Simulation summary

According to r2SCAN with HSE06 band edges, Mo on V's site in LiVO2(TeO3) (P212121) (in the growth that favours it most) (remark: further charges may be stable) has a defect formation energy ΔH_D,q (q = +1, E_F = E_V) of -2.09 eV and a defect formation energy ΔH_D,q (q = 0, E_F = E_V) of 0.44 eV.

According to r2SCAN, Al₂Cu₂TeSe₃ (C2, #5) has a square root of the per-axis mean-square displacement (MSD) of Cu at 298 K of 0.130 Å, a square root of the per-axis mean-square displacement (MSD) of Al at 298 K of 0.098 Å, a square root of the per-axis mean-square displacement (MSD) of Te at 298 K of 0.095 Å and a square root of the per-axis mean-square displacement (MSD) of Se at 298 K of 0.096 Å.

According to r2SCAN, Pt₁₂Pd₆Rh (R-3, #148) has a principal component of the electric field gradient at the rhodium site of -0.55 ×10²¹ V/m².

According to r2SCAN, anti-PbO-type CoSe has a paramagnetic Curie temperature θ_p of -399 K.